{"formula": "HfAu3", "sg": "I4/mmm", "xc": "MACE-MPA-0 (machine-learned potential)", "lowest ω_opt(Γ) (< 0 if imaginary) [cm-1]": 85.71}